DFT results

At the HSE06 hybrid DFT level, trigonal As1 Br6 Cd1 Tl1 in P312 shows a heat of formation of -0.8 eV/atom.
At the r2SCAN meta-GGA level, Mn substituting for Fe in L12 FePd3 in Pm-3m (1 in 8) shows a DOS near EF (about ±0.4 eV) of 0.693 states/eV per atom, a spin polarisation in the vicinity of the Fermi level of -38.97 %, a total spin magnetic moment of the cell of 35.09 μ_B and a highest spin magnetic moment among all atomic sites of 4.059 μ_B.
At the HSE06 hybrid DFT level, tetragonal ordered Hf0.25Zr0.5Ti0.25SiO4 in P-4m2 shows a median photon energy of the optical transitions of 11.19 eV and an excess enthalpy over a mechanical mixture of I-4m2 ZrTiSi2O8 and I-4m2 HfZrSi2O8 of 3.782 meV/atom.
According to r2SCAN meta-GGA, the (100) surface plane of orthorhombic Co2 Cu5 in Immm (3.7 Å thick) has an E_surf of 2.0 J/m2.